Computed values

r²SCAN+rVV10 predicts that CsKHgCl4 in P21/m has a nearest-neighbour Hg–Cl distance of 2.47 Å, a nearest-neighbour K–Cl distance of 3.12 Å and a nearest-neighbour Cs–Cl distance of 3.35 Å.